First-principles data

With SevenNet-0 (machine-learned potential), we obtain for Mn3Co3Si2 (R-3m) a Hill shear modulus of 46.02 GPa, a Hill-averaged Young's modulus of 125.1 GPa, a c<sub>11</sub> of 305.2 GPa, a c<sub>12</sub> of 137.6 GPa, a c<sub>13</sub> of 75.36 GPa and a c<sub>33</sub> of 197.7 GPa. Calculations on the (001) surface plane of tetragonal gamma-LiAlO<sub>2</sub> (9.4 Å thick film) with revTPSS yield a VBM depth below vacuum of 6.3 eV. With optB86b-vdW, we obtain for BiSbSe<sub>2</sub>Te (#160) (remark: doubtful: it includes the strain energy of another functional's geometry) an E<sub>form</sub> of -0.2 eV/atom. Calculations on the (11-20) surface plane of L11 PtCu (9.5 Å thick film) with LDA yield a density of states N(E) averaged over approximately E<sub>F</sub> ± 0.2 eV of 0.583 states/eV per atom. With r2SCAN+D3(BJ), we obtain for a neutral Zn-on-Te antisite (4-fold site) in Hg2ZnTe3 (C2) (under -2% of biaxial strain in the (100) plane (on the ordered crystal's own axes), 24-atom cell, from the pure elements) an energy of formation of 1.5 eV. Calculations on Cd<sub>2</sub>MgZnS<sub>3</sub>Te (#6) with AM05 (remark: doubtful: it includes the strain energy of another functional's geometry) yield an E<sub>form</sub> of -0.7 eV/atom. With r²SCAN, we obtain for the (010) surface plane of MoPt2-type VPt<sub>2</sub> (#71) (5.7 Å thick film) (remark: doubtful: it includes the strain energy of another functional's geometry) a surface energy γ of 2.9 J/m². With LDA, we obtain for the (100) surface plane of In<sub>2</sub>Ga<sub>3</sub>N<sub>2</sub>As<sub>3</sub> (#44) (5.8 Å thick film) (remark: doubtful: it includes the strain energy of another functional's geometry) a surface energy γ of 0.9 J/m².